Simulation summary

## SrLu2HfO6 (space group R-3, No. 148), lattice parameters set to SrLa2HfO6 values
DFT (PBEsol) results
bulk modulus K: 86 GPa

## NiVO4 (space group Imma, No. 74)
DFT (PBEsol) results
remark: doubtful
E_form: -1.7 eV/atom

## Pd6CoAl2 (space group Fmmm, No. 69), biaxially strained by +2% in the (001) plane
rMS-RPBEl results
total magnetic moment per atom: 0.3 μ_B/atom

## GdSiO (space group C2/m, No. 12)
TASK results
calculated bandgap: 0.9 eV

## BaIrRh2In4 (space group R-3m, No. 166), biaxially strained by +1.5% in the (11-20) plane
DFT (PBEsol) results
DOS near E_F (about ±0.2 eV): 0.534 states/eV per atom
strain energy per atom: 4.105 meV atom⁻¹
mean in-plane stress σ_∥ (positive = tensile): 1.908 GPa

## TiSn2Se6, sheet, +1% biaxial strain in its plane
r2SCAN meta-GGA results
strain energy per atom: 1.885 meV atom⁻¹
mean in-plane 2D stress (positive = tensile): 0.785 N/m

## Cu2GaAlS4 (space group P1, No. 1)
HSE06 hybrid DFT results
mass per unit volume: 3.868 g/cm³
mean nearest-neighbour distance: 2.245 Å
lattice constant a: 6.518 Å
b: 6.531 Å
c lattice constant: 7.536 Å

## MnGeSe4 (space group P2/m, No. 10), opposite spins on successive (100) layers
v2-sregTM results
total magnetic moment per atom: 0.0 μ_B/atom

## HfTa3CN2 (space group Imm2, No. 44)
r2SCAN meta-GGA results
volume per atom: 12 A^3/atom

## Ta3VCo2 (space group Fmm2, No. 42), under uniaxial strain of +1% in the [001] direction
DFT-LDA results
calculated bandgap: 0.0 eV

## KYbBr3 (space group Pm-3m), +1.5% biaxial strain in the (111) plane, other dimensions held
HSE06 hybrid DFT results
remark: 4f levels left out
calculated direct gap E_g,dir: 5.279 eV
hole effective mass m_h* harmonically averaged over directions: 1.387 mₑ
strain energy per atom: 2.397 meV atom⁻¹
mean in-plane stress σ_∥ (positive = tensile): 0.701 GPa

## Sc4Pd3Au (space group Pm, No. 6)
r2SCAN meta-GGA results
calculated bandgap: 0.0 eV

## C10H10Cl2HgN6O2 (space group P-1, No. 2)
r2SCAN+rVV10 results
remark: doubtful
electron effective mass m*: 5.59 mₑ

## W6Cu7 (space group R-3m)
PET-OMat-S (machine-learned potential) results
volume per atom: 14 A^3/atom

## NaCo4F13 (space group I-4, No. 82)
PBE+U results
calculated E_CBM − E_VBM over the mesh k-points only (may exceed the true E_g, taken as 0 if below 0.1 eV): 2.10 eV

## Mg3ZnO4 (space group Pmmm, No. 47), biaxially strained by +2% in the (100) plane
WC results
calculated direct gap E_g,dir: 3.143 eV